{"compound": "ScPt3Ga3 intermetallic", "space_group": "R-3, rhombohedral", "method": "r²SCAN", "lattice constant a [Å]": 6.753, "lattice constant c [Å]": 17.60}
{"compound": "perovskite YGaO3", "space_group": "Pnma", "method": "HSE", "lattice constant a [Å]": 5.529, "lattice constant b [Å]": 7.539, "lattice constant c [Å]": 5.249}
{"compound": "Ta3NbV6Si6 (tantalum niobium vanadium silicide)", "space_group": "Amm2, orthorhombic", "system": "tungsten replacing tantalum (next to 5 Si, 2 Ta and 8 V), site fraction 1/6", "method": "r²SCAN", "lattice constant a [Å]": 4.891, "lattice constant b [Å]": 12.66, "lattice constant c [Å]": 7.236, "mean distance from the doped site to its 15 nearest neighbours [Å]": 2.898, "change in volume per atom [%]": -0.146}
{"compound": "Ta2Fe3Co intermetallic", "space_group": "P63/mmc, hexagonal", "method": "r²SCAN", "lattice constant a [Å]": 4.848, "lattice constant c [Å]": 7.864, "density [g/cm³]": 12.21, "mean distance to the nearest neighbour [Å]": 2.523, "shortest distance between two atoms [Å]": 2.388}
{"compound": "TiTa2B4", "space_group": "Immm", "system": "W substituting for Ta, 1 in 10", "method": "r²SCAN", "lattice constant a [Å]": 3.096, "lattice constant b [Å]": 3.262, "lattice constant c [Å]": 13.90, "mean distance from the doped site to its 7 nearest neighbours [Å]": 2.382, "change in volume per atom [%]": -0.610}
{"compound": "MgAg3 intermetallic", "system": "(0001) surface slab, thickness: approx. 7 Å", "method": "GGA-PBEsol", "lattice constant a [Å]": 5.756, "mean distance to the nearest neighbour [Å]": 2.869, "height between the outermost atoms [Å]": 4.876}
{"compound": "FePd8 intermetallic", "space_group": "I4/mmm, tetragonal", "method": "r²SCAN", "lattice constant a [Å]": 8.252, "lattice constant c [Å]": 3.882, "density [g/cm³]": 11.40, "mean distance to the nearest neighbour [Å]": 2.705, "shortest distance between two atoms [Å]": 2.690}
{"compound": "PbSn2S3 (lead tin sulfide)", "space_group": "P-3m1, trigonal", "system": "indium replacing lead, site fraction 1/4", "method": "GGA-PBEsol", "lattice constant a [Å]": 4.056, "lattice constant c [Å]": 10.09, "mean distance from the doped site to its 6 nearest neighbours [Å]": 2.903, "change in volume per atom [%]": -0.991}
{"compound": "Rh5Te8", "space_group": "P-3m1", "system": "P substituting for Te (3-fold site), 1 in 16", "method": "r²SCAN", "lattice constant a [Å]": 7.911, "lattice constant c [Å]": 5.639, "mean distance from the doped site to its 3 nearest neighbours [Å]": 2.305, "change in volume per atom [%]": -0.123}
{"compound": "Zr2TiVS8", "space_group": "P-3m1", "method": "r2SCAN+D3(BJ)", "lattice constant a [Å]": 3.522, "lattice constant c [Å]": 22.87}
{"compound": "ZrTiMoCu intermetallic", "space_group": "F-43m, cubic", "method": "r²SCAN", "lattice constant a [Å]": 6.404}
{"compound": "Sr2Pd3CuSb4 (strontium palladium copper antimonide)", "space_group": "P-4m2, tetragonal", "system": "tin replacing antimony (site 3 of 3), site fraction 1/16", "method": "r²SCAN", "lattice constant a [Å]": 4.645, "lattice constant c [Å]": 10.79, "mean distance from the doped site to its 5 nearest neighbours [Å]": 2.677, "change in volume per atom [%]": 0.070}
{"compound": "PtAgCu8Al2 intermetallic", "space_group": "P1, triclinic", "method": "r²SCAN", "lattice constant a [Å]": 3.660, "lattice constant b [Å]": 3.752, "lattice constant c [Å]": 11.37}
{"compound": "ordered K0.2Na0.8I", "space_group": "Immm, orthorhombic", "method": "r²SCAN", "lattice constant a [Å]": 4.631, "lattice constant b [Å]": 6.655, "lattice constant c [Å]": 23.34}
{"compound": "Mg2NiAg intermetallic", "space_group": "P4/mmm, tetragonal", "system": "zinc replacing silver, site fraction 1/8", "method": "r²SCAN", "remark": "doubtful: the k-mesh, or the interpolation on it, may be too coarse", "lattice constant a [Å]": 3.052, "lattice constant c [Å]": 6.802, "mean distance from the doped site to its 14 nearest neighbours [Å]": 2.993}
{"compound": "rutile (O2Ti)", "system": "rhenium replacing titanium, site fraction 1/16", "method": "r²SCAN", "lattice constant a [Å]": 4.604, "lattice constant c [Å]": 2.961, "mean distance from the doped site to its 6 nearest neighbours [Å]": 1.989, "change in volume per atom [%]": 0.540}
{"compound": "Ca2Ni", "space_group": "P-1", "method": "r²SCAN", "lattice constant a [Å]": 3.969, "lattice constant b [Å]": 6.010, "lattice constant c [Å]": 7.697, "density [g/cm³]": 2.648, "mean distance to the nearest neighbour [Å]": 2.708, "mean distance from Ca to its 3 nearest neighbours [Å]": 2.928}
{"compound": "WPt6Cu intermetallic", "space_group": "P4/mmm, tetragonal", "system": "cobalt replacing platinum (next to 4 Cu and 8 Pt), site fraction 1/24", "method": "r²SCAN", "lattice constant a [Å]": 3.931, "lattice constant c [Å]": 7.636, "mean distance from the doped site to its 12 nearest neighbours [Å]": 2.741, "change in volume per atom [%]": -0.575}
{"compound": "Mg6RhAg intermetallic", "space_group": "I4/mmm, tetragonal", "method": "r²SCAN", "lattice constant a [Å]": 4.592, "lattice constant c [Å]": 14.54}
{"compound": "Ac2CoCuO6 (actinium cobalt copper oxide)", "space_group": "C2/m, monoclinic", "method": "GGA-PBEsol", "lattice constant a [Å]": 9.495, "lattice constant b [Å]": 5.482, "lattice constant c [Å]": 5.481}
{"compound": "MgCd2ZnTe4", "space_group": "Pm", "system": "Sb substituting for Zn, 1 in 4", "method": "GGA-PBEsol", "lattice constant a [Å]": 7.717, "lattice constant b [Å]": 4.637, "lattice constant c [Å]": 7.817, "mean distance from the doped site to its 4 nearest neighbours [Å]": 2.998, "change in volume per atom [%]": 2.590}
{"compound": "As4BGa2In", "space_group": "Cm, monoclinic", "method": "HSE", "lattice constant a [Å]": 13.09, "lattice constant b [Å]": 3.909, "lattice constant c [Å]": 6.844, "density [g/cm³]": 5.429, "mean distance to the nearest neighbour [Å]": 2.293, "β of the conventional cell [°]": 99.44}
{"compound": "chalcopyrite-type P2SiZn", "system": "ruthenium replacing zinc, Ru doping level: 10%", "method": "r²SCAN", "lattice constant a [Å]": 5.388, "lattice constant c [Å]": 10.40, "mean distance from the doped site to its 4 nearest neighbours [Å]": 2.296, "change in volume per atom [%]": -0.284}
{"compound": "SrRh2SiGe", "space_group": "Cmme", "system": "Sb substituting for Si, 1 in 6", "method": "r²SCAN", "lattice constant a [Å]": 6.061, "lattice constant b [Å]": 6.061, "lattice constant c [Å]": 10.04, "mean distance from the doped site to its 5 nearest neighbours [Å]": 2.628, "change in volume per atom [%]": 2.170}